At the LDA level, rock salt AlN with Cr on 8.33% of the cation sites (stress-free, one quasi-random Al44Cr4N48 cell) (remark: not checked against measurements; an electronic state is unsure) shows an a-axis lattice parameter of 4.019 Å. According to LDA, Sn-substituted anatase TiO2 (1 Sn on Ti sites per 8 formula units) (equilibrium P-42m lattice, parent anatase cell axes ordered so that a ≤ b) (remark: not checked against measurements) has a cell length a of 3.758 Å, a cell length b of 3.758 Å, a lattice constant c of 9.667 Å and a cell volume per formula unit of 34.13 Å^3. At the r²SCAN+rVV10 level, polar orthorhombic (Pca21) Hf0.5Zr0.5O2 with Sc on 6.25% of the cation sites and compensating vacancies on 1.56% of the O sites (stress-free, one quasi-random Hf15Zr15Sc2O63 cell) (remark: not checked against measurements) shows an a-axis lattice parameter of 5.241 Å, a b-axis length of 5.040 Å and a c of 5.074 Å. At the LDA level, anatase TiO2:La,H (1 La replacing Ti, 1 interstitial H, 16-formula-unit cell) (minimum-energy configuration among those sampled, fully optimized, Pm symmetry, axes as in undistorted anatase, ordered a ≤ b) (remark: not checked against measurements) shows a cell length a of 3.734 Å, a cell length b of 3.756 Å, a lattice constant c of 9.906 Å, a cell volume per formula unit of 34.73 Å^3 and a max(abs(α − 90°), abs(β − 90°), abs(γ − 90°)) of 0.6 °. At the LDA level, layered hexagonal ZnO with Ti donors on 2.08% of the cation sublattice and compensating metal-site vacancies on 2.08% of it, flat layers imposed (fully relaxed, single Zn46TiO48 SQS) (remark: not checked against measurements) shows an a-axis lattice parameter of 3.372 Å and a c of 4.422 Å. At the GGA-PBEsol level, wurtzite GaN with 8.33% Y on the cation sublattice ((0001) film, 0% biaxial strain, one Ga44Y4N48 SQS) (remark: not checked against measurements) shows an a-axis lattice parameter of 3.236 Å and a c of 5.219 Å. According to r²SCAN+rVV10, Ruddlesden-Popper Ba3Sn2O7 (stress-free, space group I4/mmm, the ideal Ruddlesden-Popper cell's axes a ≤ b) has a cell length a of 4.135 Å, a cell length b of 4.135 Å, a lattice constant c of 21.506 Å and a cell volume per formula unit of 183.89 Å^3. According to r²SCAN, YPtAs in P63/mmc has an a-axis length of 4.266 Å and a lattice constant c of 15.373 Å. When it is measured, a = 4.25, c = 15.165 Å (AlB2-derivative). According to r²SCAN, the polar Pca2₁ phase of Hf0.5Zr0.5O2 with 12.5 cat.% Sc and compensating vacancies on 3.12% of O sites ((001) film, +2% biaxial strain, one Hf14Zr14Sc4O62 SQS) (remark: not checked against measurements; the polar phase is strongly distorted) has an a-axis lattice parameter of 5.339 Å, a b-axis length of 5.155 Å and a c of 5.044 Å. According to LDA, rock-salt MgO with 2 Be for Mg in 16 formula units (one quasi-random cell, (001) film clamped to the lattice of NbN, space group P1, pseudocubic axes a ≤ b) (remark: not checked against measurements) has a cell length a of 4.355 Å, a cell length b of 4.364 Å, a lattice constant c of 4.008 Å, a cell volume per formula unit of 19.05 Å^3 and a max(abs(α − 90°), abs(β − 90°), abs(γ − 90°)) of 0.6 °. According to r²SCAN, Ca/O co-doped Al0.67Sc0.33N (2.08% Ca on metal sites, 2.08% O on anion sites) constrained to the flat-layered hexagonal geometry (fully relaxed, single Al31Sc16CaN47O SQS) (remark: not checked against measurements) has an a-axis lattice parameter of 3.446 Å and a c of 4.304 Å. At the r²SCAN+rVV10 level, layered hexagonal Ga0.75Sc0.25N (held flat) where O fills 6.25% of the anion sites and compensating vacancies fill 2.08% of the cation sites (fully relaxed, single Ga35Sc12N45O3 SQS) (remark: not checked against measurements) shows an a-axis lattice parameter of 3.415 Å and a c of 4.555 Å.